{"compound": "KAsS3", "space_group": "P21", "system": "neutral missing potassium atom, 30 atoms per supercell, pure elements as reference", "method": "LDA", "remark": "doubtful: it includes the strain energy of another functional's geometry", "formation energy [eV]": 3.7}
{"compound": "Ni3CoFe2", "space_group": "P-3m1", "method": "MACE-MPA-0 (machine-learned potential)", "frequency of the lowest Γ-point optical mode (negative values denote imaginary frequencies) [cm^-1]": 66.41}
{"compound": "Rh3Cu", "space_group": "P-6m2", "system": "neutral Rh vacancy (next to 3 Cu and 9 Rh), 36-atom cell", "method": "r2SCAN", "mean radial shift ⟨Δr⟩ of the defect's first neighbours (negative if inward) [Å]": -0.038, "max. displacement of host atoms [Å]": 0.062}
{"compound": "Co9ZrHf2", "space_group": "C2/m", "system": "neutral missing hafnium atom, periodic cell with 36 atoms", "method": "PBEsol", "electronic DOS in a window of about ±0.4 eV centered on the Fermi energy [states/eV per atom]": 1.352, "spin polarization ratio near the Fermi energy [%]": -43.81, "net spin magnetic moment per cell [μB]": 26.99, "largest atomic spin magnetic moment [μB]": 1.297}
{"compound": "Zn2CdSe3", "space_group": "Cc", "system": "phosphorus-on-selenium substitution (site 3 of 3), 1 of 18 replaced", "method": "HSE06", "theoretical largest eigenvalue gap in the neighborhood of the Fermi level [eV]": 1.815, "theoretical energy of the lowest unoccupied state relative to the highest occupied state [eV]": 0.000}
{"compound": "CsLiHgSe2", "space_group": "C2/m", "system": "neutral Se vacancy, 30-atom cell, from the pure elements", "method": "PBEsol", "formation energy [eV]": 1.4}
{"compound": "hcp Ni", "space_group": "P63/mmc", "system": "Al substituting for Ni, 1 in 36", "method": "r2SCAN+rVV10", "remark": "doubtful", "net spin magnetic moment per cell [μB]": 22.32}
{"compound": "Ni3Au3Co", "space_group": "Imm2", "method": "PBEsol", "cell volume per atom [Å3/atom]": 13}
{"compound": "theta-Al2O3", "space_group": "C2/m", "system": "Ge substituting for Al (4-fold site), 1 in 24", "method": "r2SCAN", "theoretical largest eigenvalue gap in the neighborhood of the Fermi level [eV]": 3.238, "theoretical energy of the lowest unoccupied state relative to the highest occupied state [eV]": 1.025, "experiment": "undoped Al2O3 (θ, C2/m): band gap = 7.4 eV"}
{"compound": "ZnLaSi", "space_group": "P63/mmc", "system": "neutral missing lanthanum atom, 24 atoms per supercell, pure elements as reference", "method": "PBEsol", "formation energy [eV]": 4.2}
{"compound": "Ga9Ni2Sr", "space_group": "P6/mmm", "system": "cadmium-on-gallium substitution (2-fold site), 1 of 18 replaced", "method": "r2SCAN", "cell parameter a [Å]": 7.922, "c-axis lattice parameter [Å]": 3.918, "volumetric strain based on volume per atom [%]": 1.867}
{"compound": "Sb4SeTe5", "space_group": "Imm2", "system": "(100) surface, 4.3 Å film", "method": "SCAN+rVV10", "remark": "doubtful: it includes the strain energy of another functional's geometry", "surface energy per unit area [J/m^2]": 0.3}
{"compound": "Mo4S3Se2Te3", "space_group": "Pm", "method": "TM", "theoretical largest eigenvalue gap in the neighborhood of the Fermi level [eV]": 0.733, "theoretical energy of the lowest unoccupied state relative to the highest occupied state [eV]": 0.733}
{"compound": "Rh3MnSc2", "space_group": "Cmmm", "method": "r2SCAN", "cell volume per atom [Å3/atom]": 16}
{"compound": "Sc5Sb4Se", "space_group": "Immm", "system": "neutral selenium antisite on the antimony site (site 1 of 2), periodic cell with 30 atoms", "method": "LDA", "electronic DOS in a window of about ±0.4 eV centered on the Fermi energy [states/eV per atom]": 0.377}
{"compound": "Y4GaTeSe2", "space_group": "P2/m", "system": "neutral Ga-on-Se antisite (site 2 of 2), 32-atom cell, from the pure elements", "method": "r2SCAN", "formation energy [eV]": 2.9}
{"compound": "HfCdCu2S4", "space_group": "Fmm2", "method": "r2SCAN", "average electron effective mass [m_0]": 0.69}
{"compound": "NaIO3", "space_group": "Pnma", "system": "(100) facet, 9.6 Å slab", "method": "SCAN+rVV10", "valence band maximum below the vacuum level [eV]": 7.2}
{"compound": "TaMoS2Te2", "space_group": "Pm", "system": "neutral Mo interstitial, 24-atom cell, from the pure elements", "method": "PET-OMAD-S (machine-learned potential)", "remark": "doubtful: it includes the strain energy of another functional's geometry", "formation energy [eV]": 1.5}
{"compound": "La2Pd6Al", "space_group": "R-3m", "system": "(10-11) surface, 9.6 Å film", "method": "r2SCAN-L", "electronic DOS in a window of about ±0.2 eV centered on the Fermi energy [states/eV per atom]": 0.378}
{"compound": "Al3GaPSb3", "space_group": "Pm", "system": "indium-on-aluminum substitution (site 1 of 3), 1 of 12 replaced", "method": "HSE06", "theoretical largest eigenvalue gap in the neighborhood of the Fermi level [eV]": 0.897, "theoretical energy of the lowest unoccupied state relative to the highest occupied state [eV]": 0.897}
{"compound": "FeGaBa4Se2", "space_group": "Pm", "method": "SOGGA", "electronic DOS in a window of about ±0.4 eV centered on the Fermi energy [states/eV per atom]": 0.864, "spin polarization ratio near the Fermi energy [%]": -29.73, "largest atomic spin magnetic moment [μB]": 2.628}
{"compound": "HfZrTa4Al2C8", "space_group": "P1", "method": "r2SCAN", "mean bond length at the Zr site for 6-fold coordination [Å]": 2.270}
{"compound": "Pd3Pt5", "space_group": "R-3m", "system": "neutral missing platinum atom (site 1 of 3), 32-site supercell, μ_Pd at the Pd-rich limit", "method": "vdW-DF3-opt1", "remark": "doubtful: it includes the strain energy of another functional's geometry", "formation energy [eV]": 1.4}
{"compound": "AgNiPt2", "space_group": "R-3m", "method": "PET-OMat-S (machine-learned potential)", "frequency of the lowest Γ-point optical mode (negative values denote imaginary frequencies) [cm^-1]": 50.45}
{"compound": "TlSe-type In0.5Ga0.5Te", "space_group": "I4/mcm", "system": "cobalt-on-gallium substitution, 1 of 8 replaced", "method": "optB88-vdW", "remark": "doubtful: the moment doesn't fit the electron count, so bands are partly filled on this k-mesh", "net spin magnetic moment per cell [μB]": 3.174, "largest atomic spin magnetic moment [μB]": 2.194}
{"compound": "Ti5GeSb2", "space_group": "I4/mcm", "method": "PBEsol", "elastic stiffness constant C33 [GPa]": 225.8, "elastic stiffness constant C44 [GPa]": 49.48, "Poisson's ratio from the Hill-averaged bulk and shear moduli": 0.281, "polycrystalline longitudinal elastic wave velocity vl [km/s]": 5.761, "polycrystalline shear wave velocity [km/s]": 3.181, "Debye temperature from elastic constants [K]": 409.7}
{"compound": "Y3AlO6", "space_group": "R-3", "method": "HSE06", "theoretical largest eigenvalue gap in the neighborhood of the Fermi level [eV]": 6.365, "theoretical energy of the lowest unoccupied state relative to the highest occupied state [eV]": 6.365}
{"compound": "AlInAsSb", "space_group": "P3m1", "method": "r2SCAN", "shear modulus (VRH average) [GPa]": 29.81, "E_Hill [GPa]": 76.06, "elastic stiffness constant C11 [GPa]": 100.1, "elastic stiffness constant C12 [GPa]": 39.25, "elastic stiffness constant C13 [GPa]": 27.60, "elastic stiffness constant C33 [GPa]": 120.1}
{"compound": "Co3Si", "space_group": "Pm-3m", "system": "(311) surface, 10.4 Å film", "method": "MACE-MPA-0 (machine-learned potential)", "surface energy per unit area [J/m^2]": 2.4}
{"compound": "Zn3Cd4S5Te2", "space_group": "R3m", "system": "neutral missing sulfur atom (site 1 of 5), 42 atoms per supercell, pure elements as reference", "method": "r2SCAN+D4", "formation energy [eV]": 2.9}
{"compound": "Mg3Au4Zn", "space_group": "P4/mmm", "system": "(110) surface, 11.5 Å film", "method": "r2SCAN+SOC", "remark": "doubtful: it includes the strain energy of another functional's geometry", "surface energy per unit area [J/m^2]": 0.9}